First-principles data

We ran rMS-RPBEl on PbSi9C2 (P3m1, No. 156) and found that its density of states within about 0.4 eV of the Fermi level is 0.143 states/eV per atom.
We ran PBEsol on Ag2HfSeO6 (Fm-3m, No. 225) (remark: doubtful) and found that its electron effective mass is 0.48 electron masses.